Calculated properties

1. titanium tribromide (TiBr$_3$) (P$\bar{1}$): r²SCAN+rVV10 crystallographic density D$_x$ 4.26 g/cm3, E$_{coh}$ 3.78 eV atom⁻¹ [experiment: TiBr3 (R-3): density 4.4 g/cm³; TiBr3 (phase not stated): cohesive energy 3.41 eV per atom (heats of formation)]
2. Li$_2$Hg$_3$S$_4$ (C2/m): r²SCAN+rVV10 crystallographic density D$_x$ 6.62 g/cm3, E$_{hull}$ (compound itself excluded from the hull) 59 meV/atom, E$_{coh}$ 2.58 eV atom⁻¹